PBEsol predicts that NaAg2TlCl6 (R3) has a Hill shear modulus of 6.64 GPa, a modulus of elasticity (Hill average) of 18.71 GPa, a C11 of 46.38 GPa, a C12 of 33.33 GPa and a C13 of 27.85 GPa. PBEsol+DMFT gives BaTiN2 (P4/nmm) a maximum PM-phase persistent d-shell moment of 0.013 μ_B and a largest instantaneous d-electron local moment of 1.382 μ_B. HSE06 predicts that BaRh2As2 (I4/mmm) (cell parameters taken from BaRh2P2) has a DOS within ~0.2 eV of EF of 0.384 states/eV per atom. r2SCAN gives ordered LuAl0.5Ga0.5N2 (C2/m) (cell parameters taken from Sc2AlGaN4) (remark: without LO-TO splitting) a highest Γ-point phonon frequency of 727 cm^-1. PBEsol gives GeSi5 (P3m1) (-0.75% equibiaxial strain in (0001)) an average volume per atom of 20.2 A^3/atom. PBEsol gives Ca3Al2As4 (C2/c) (-2.4% equibiaxial strain in (010)) (remark: without LO-TO splitting) a highest Γ-point phonon frequency of 376 cm^-1. r2SCAN predicts that ordered In0.5Al0.5P0.5As0.5 (P3m1) has a lowest q = 0 optical phonon frequency ν_opt (minus sign if imaginary) of 64.73 cm^-1, a lattice thermal conductivity at room temperature, averaged over x, y and z of 36.96 W m⁻¹ K⁻¹, a κL perpendicular to c at room temperature of 39.19 W m⁻¹ K⁻¹, a κL,c(300 K) of 32.49 W m⁻¹ K⁻¹ and an average κL at room temperature (isotopically pure) of 37.05 W m⁻¹ K⁻¹. HISS+SOC predicts that BaSrMgAs2 (Cmc21) has a theoretical energy band gap of 1.71 eV. DD-r2SCANH gives Ag2ZnSiS4 (I-4) a theoretical lowest direct bandgap of 3.404 eV. In the lab, Ag2ZnSiS4 (monoclinic, Pc) shows a band gap of 3.28 eV (direct). PBEsol predicts that CsAlF4 (P4/mmm) (remark: without LO-TO splitting) has a highest Γ-point phonon frequency of 676 cm^-1. r2SCAN predicts that AlAs (P42/mnm) (uniaxial strain ∥ [110]: -2.4%) has an a of 6.840 Å, a cell length c of 4.054 Å, a crystallographic density Dx of 3.571 g/cm^3, an avg. NN distance rNN of 2.436 Å, a minimum distance from As to its nearest neighbors of 2.430 Å and a distance from arsenic to the furthest atom in its first coordination sphere of 2.467 Å. Measurements on unstrained AlAs (zincblende, F-43m) find a density of 3.76 g/cm³. PBEsol predicts that Li2Ba2ZrSe3S2 (C2/m) has a vt (polycrystal) of 2.255 km s⁻¹ and an elastic Debye temperature θD of 257.7 K. PET-OMat-S (machine-learned potential) gives Ca2RuRhGe2 (P-4m2) an average volume per atom of 20.8 A^3/atom. revTPSS gives ordered InP0.6As0.2Sb0.2 (Cm) (+2.25% equibiaxial strain in (001)) a theoretical energy band gap of 0.00 eV. PBEsol gives ordered Rb0.5Na0.5O3 (C2/m) a DOS within ~0.2 eV of EF of 1.489 states/eV per atom. PBEsol predicts that Ag3ZrF7 (Cm) has an average volume per atom of 14.6 A^3/atom.